{"formula": "HF in the presence of formic acid at 3000 Pa and 235 °C", "xc": "B3LYP-D3(BJ)", "remark": "the pressure is the additive's, beside 1,000 Pa of HF", "saddle-point energy with the helper on the nitride surface [eV]": -0.34, "ETS (additive-assisted, on oxide) [eV]": 0.23}
{"formula": "Li4In2O5", "sg": "Cmmm", "xc": "DFT (r2SCAN)", "magnetic moment [μ_B/atom]": 0.00}
{"formula": "Co3AlO6", "sg": "R3", "case": "(11-20) surface, no spin", "xc": "DFT (r2SCAN)", "remark": "may be polar", "surface energy σ [J m-2]": 2.43}
{"formula": "alpha-cristobalite SiO2", "sg": "#92", "case": "(101) surface plane", "xc": "r2SCAN+rVV10", "surface energy σ [J m-2]": 1.73, "experimental value": "SiO2 (phase not stated): mean surface energy 0.287 J/m² (surface free energy in vacuo)"}
{"formula": "Br|Si3|H at +1% strain with 18×10¹² electrons per cm²", "xc": "Quantum ESPRESSO (PBE, charged gate)", "Stark shift of the band gap [meV]": 36, "Vg [V]": 1.26, "capacitive equivalent thickness [nm]": 1.42}
{"formula": "cubic perovskite YPd3B", "xc": "r2SCAN+rVV10", "ρ_calc [g/cm³]": 8.90, "formation energy with respect to competing phases [meV atom⁻¹]": 156, "cohesive energy Ec [eV per atom]": 5.42, "density of states at the Fermi level [per eV per atom]": 0.47}
{"formula": "potarite (PdHg)", "case": "(001) surface plane", "xc": "DFT (r2SCAN)", "surface energy σ [J m-2]": 1.10}
{"formula": "CuTaO3", "sg": "#167", "xc": "r2SCAN+rVV10", "magnetic moment [μ_B/atom]": 0.00}
{"formula": "NiH", "sg": "#225", "case": "(311) surface plane, no spin", "xc": "r2SCAN+rVV10", "surface energy σ [J m-2]": 1.88}
{"formula": "β-MgCl2", "sg": "P-3m1", "xc": "r2SCAN+rVV10", "magnetic moment [μ_B/atom]": 0.00}
{"formula": "Si: silicon with 4 C added, structure 827dd1", "xc": "Our DFT code (PBEsol)", "relative energy (starting structure = 0) [eV]": -6.17}
{"formula": "half-Heusler YPtBi", "xc": "r2SCAN+rVV10", "ΔHf [eV per atom]": -1.16}